Simulation summary

HSE06 run on baddeleyite-type hafnium(IV) oxide, P atom occupying an O lattice site, oxygen site having 4 hafnium neighbours, mean distance 2.20 Å, excess of spin-up over spin-down worth 1 μB at charge +4 and 0 μB at charge +3 (remark: it has rearranged away from the named sites; one charge is never the lowest (negative U); such values missed their lab check) finished: relaxation energy (charge +4, from the geometry of charge +3) = 0.95 eV, Huang Rhys factor (charge +4, from the geometry of charge +3) = 25, effective phonon energy (charge +4, along the +4/+3 configuration coordinate) = 30 meV, relaxation energy (charge +3, from the geometry of charge +4) = 0.96 eV, Huang Rhys factor (charge +3, from the geometry of charge +4) = 26, effective phonon energy (charge +3, along the +4/+3 configuration coordinate) = 30 meV
HSE06 run on α-quartz SiO2 [P3221], As on Si's site, net spin 0 μB at charge +1 and 1 μB at charge 0 (remark: one charge is never the lowest (negative U); such values missed their lab check) finished: relaxation energy (charge +1, from the geometry of charge 0) = 2.85 eV, Huang Rhys factor (charge +1, from the geometry of charge 0) = 85, effective phonon energy (charge +1, along the +1/0 configuration coordinate) = 31 meV, relaxation energy (charge 0, from the geometry of charge +1) = 2.39 eV, Huang Rhys factor (charge 0, from the geometry of charge +1) = 62, effective phonon energy (charge 0, along the +1/0 configuration coordinate) = 35 meV
r2SCAN run on β-trisilicon tetranitride, Ti atom occupying a Si lattice site, overall spin moment 1 μB when the defect charge is -1, 2 μB when it is -2 (remark: such values missed their lab check) finished: relaxation energy (charge -1, from the geometry of charge -2) = 0.72 eV, Huang Rhys factor (charge -1, from the geometry of charge -2) = 14, effective phonon energy (charge -1, along the -1/-2 configuration coordinate) = 40 meV, relaxation energy (charge -2, from the geometry of charge -1) = 0.66 eV, Huang Rhys factor (charge -2, from the geometry of charge -1) = 13, effective phonon energy (charge -2, along the -1/-2 configuration coordinate) = 39 meV